{"formula": "ordered Mg0.25Hg0.75Se", "sg": "No. 221", "xc": "HSE06", "remark": "doubtful: the cell and its end members may not have kept one structure", "energy of mixing from MgSe and HgSe in the Fm-3m structure [meV/atom]": 22.03}
{"formula": "ordered Mg0.5Hg0.5Se", "sg": "No. 123", "xc": "MS2", "remark": "doubtful: it includes the strain energy of another functional's geometry", "energy of mixing from MgSe and HgSe in the Fm-3m structure [meV/atom]": 23.89}